Computed values

crystal, symmetry, system, theory, remark, result
Mg2VRh5B2, P4/mbm, -, HSE03, -, electronic density of states near the Fermi level (within about 0.4 eV) 0.274 states/eV per atom; spin polarization near the Fermi level 15.80 %; largest atomic spin magnetic moment 1.266 μ_B
Cs4RhO4, I4/m, "(100) slab, 4.3 Å thick", DFT-r2SCAN, not the ground state, specific surface energy 0.4 J m-2
PtCu2Al, C2/m, "(010) slab, 8.3 Å thick", r2SCAN+D3(BJ)-ATM, doubtful, electronic density of states near the Fermi level (within about 0.2 eV) 0.365 states/eV per atom
ordered In0.5Ga0.5P0.5As0.5, Cm, "gallium-site lead (Pb_{Ga}) (site 2 of 2), x_Pb = 25%", DFT-r2SCAN, -, lattice parameter along the a axis 13.70 Å; b 4.190 Å; c-axis lattice parameter 7.250 Å; average nearest-neighbor distance at the 4-coordinate dopant site 2.746 Å; change in cell volume per atom 5.513 %
TaIrCu4, F-43m, -, optB88-vdW, -, electronic density of states near the Fermi level (within about 0.4 eV) 0.347 states/eV per atom
ordered GeSb2S0.5Te3.5, Pm, "2D sheet, 1 monolayer", DFT-r2SCAN, doubtful: it includes the strain energy of another functional's geometry, enthalpy of formation -0.1 eV per atom
Zr8Cu2FeNi, P422, -, OFR2, doubtful: it includes the strain energy of another functional's geometry, ΔH_mix relative to Zr4CuNi (I422) and Zr4CuFe (I422) -0.400 meV/atom
IrCo4Pt, P-3m1, -, DFT-r2SCAN, -, elastic constant C13 131.9 GPa; elastic constant C33 411.7 GPa; elastic constant C44 89.44 GPa; largest atomic spin magnetic moment 2.043 μ_B; Poisson's ratio ν_H in the Hill approximation 0.292; longitudinal wave velocity of the polycrystalline aggregate 5.324 km s⁻¹
BaMoO3, P63/mmc, -, r2SCAN+SOC, -, electronic density of states near the Fermi level (within about 0.4 eV) 0.367 states/eV per atom
NbMo3Se8, P-6m2, "neutral Mo vacancy (site 1 of 2), 36-atom cell, from the pure elements", r2SCAN+D3(BJ), -, defect formation enthalpy ΔH_f 5.8 eV
ordered Ta0.25Nb0.75As0.5P0.5, C2, "neutral missing arsenic atom (v_{As}) (site 2 of 2), 32 atoms/cell", mBEEF, -, electronic density of states near the Fermi level (within about 0.4 eV) 0.363 states/eV per atom
Al5P3As2, C2, "neutral As vacancy, 30-atom cell, from the pure elements", DFT-PBEsol, -, defect formation enthalpy ΔH_f 4.0 eV
CaRh2Si2, I4/mmm, "Ga substituting for Si, 1 in 10", optB86b-vdW, doubtful: it includes the strain energy of another functional's geometry, substitutional energy 0.6 eV
Ba2Ag3In6, P31m, "neutral missing indium atom (v_{In}) (4-fold site), 33-site supercell, all Δμ = 0 relative to the elemental phases", DFT-HSE06, doubtful: it includes the strain energy of another functional's geometry, defect formation enthalpy ΔH_f 1.2 eV
Ag2GeSTe2, Cmc21, "(100) surface, 13.0 Å film", DFT-HSE06, -, mean distance to the closest neighbouring atom 2.477 Å; distance between the top and bottom atomic planes of the slab 11.05 Å; shortest nearest-neighbor distance 2.311 Å
BaAg2, Cmmm, "silver-site lithium (Li_{Ag}), site fraction 1/16", MS-PBEl, doubtful, electronic density of states near the Fermi level (within about 0.4 eV) 0.413 states/eV per atom